DFT results

We ran r2SCAN + a Boltzmann size-effect model on purple plague (AuAl2) in Fm-3m (averaged over orientations, single crystal with fully diffuse surfaces) (remark: not checked against measurements; its bulk resistivity comes from a calculation that missed its lab check) and found that its resistivity at 295 K for a film thickness of 5 nm is 15.3 μΩ·cm, its resistivity at 295 K for a film thickness of 10 nm is 10.9 μΩ·cm, its resistivity at 295 K for a film thickness of 20 nm is 8.40 μΩ·cm and its resistivity at 295 K for a film thickness of 50 nm is 6.85 μΩ·cm.
We ran r2SCAN + a Boltzmann size-effect model on Al2NiSc in Cmcm ((111)-oriented single crystal, current in the (111) plane at 90° to [1-10], completely diffuse boundary scattering at the surfaces) (remark: not checked against measurements; its bulk resistivity comes from a calculation that missed its lab check) and found that its resistivity at 295 K for a film thickness of 5 nm is 48.4 μΩ·cm, its resistivity at 295 K for a film thickness of 10 nm is 35.5 μΩ·cm and its resistivity at 295 K for a film thickness of 20 nm is 28.5 μΩ·cm.
When L12 TiRh3 ((001)-oriented single crystal, current in the (001) plane at 90° to [100], completely diffuse boundary scattering at the surfaces) is calculated with r2SCAN + a Boltzmann size-effect model (remark: not checked against measurements; its bulk resistivity comes from a calculation that missed its lab check), the resistivity at 295 K for a film thickness of 5 nm is 19.0 μΩ·cm, the resistivity at 295 K for a film thickness of 10 nm is 15.5 μΩ·cm and the resistivity at 295 K for a film thickness of 20 nm is 13.7 μΩ·cm.
We ran PBEsol + a Boltzmann size-effect model on Pd2In3 in P-3m1 (single-crystalline, specularity parameter p = 0, average over crystal orientations) (remark: not checked against measurements; its bulk resistivity comes from a calculation that missed its lab check) and found that its resistivity at 295 K for a film thickness of 5 nm is 23.3 μΩ·cm, its resistivity at 295 K for a film thickness of 10 nm is 16.7 μΩ·cm, its resistivity at 295 K for a film thickness of 20 nm is 13.0 μΩ·cm and its resistivity at 295 K for a film thickness of 50 nm is 10.7 μΩ·cm.
When ScCu2Si2 in I4/mmm (averaged over orientations, single crystal with fully diffuse surfaces) is calculated with PBEsol + a Boltzmann size-effect model (remark: not checked against measurements; its bulk resistivity comes from a calculation that missed its lab check), the resistivity at 295 K for a film thickness of 5 nm is 25.1 μΩ·cm, the resistivity at 295 K for a film thickness of 10 nm is 17.7 μΩ·cm, the resistivity at 295 K for a film thickness of 20 nm is 13.6 μΩ·cm and the resistivity at 295 K for a film thickness of 50 nm is 11.0 μΩ·cm.
We ran r2SCAN + SOC + a Boltzmann size-effect model on NiAs-type NiBi in P6_3/mmc (single-crystalline, specularity parameter p = 0, average over crystal orientations) (remark: not checked against measurements; its bulk resistivity comes from a calculation that missed its lab check) and found that its resistivity at 295 K for a film thickness of 5 nm is 24.2 μΩ·cm, its resistivity at 295 K for a film thickness of 10 nm is 19.1 μΩ·cm, its resistivity at 295 K for a film thickness of 20 nm is 16.3 μΩ·cm and its resistivity at 295 K for a film thickness of 50 nm is 14.7 μΩ·cm.
When CaCu2Ge2 in I4/mmm ((100) single crystal, transport along [010], fully diffuse surface scattering (p = 0)) is calculated with r2SCAN + a Boltzmann size-effect model (remark: not checked against measurements; its bulk resistivity comes from a calculation that missed its lab check), the resistivity at 295 K for a film thickness of 5 nm is 24.9 μΩ·cm, the resistivity at 295 K for a film thickness of 10 nm is 18.5 μΩ·cm and the resistivity at 295 K for a film thickness of 20 nm is 15.0 μΩ·cm.
We ran r2SCAN + a Boltzmann size-effect model on face-centered cubic Al ((111)-oriented single crystal, current in the (111) plane at 90° to [10-1], completely diffuse boundary scattering at the surfaces) and found that its resistivity at 295 K for a film thickness of 5 nm is 6.97 μΩ·cm, its resistivity at 295 K for a film thickness of 10 nm is 4.66 μΩ·cm and its resistivity at 295 K for a film thickness of 20 nm is 3.41 μΩ·cm.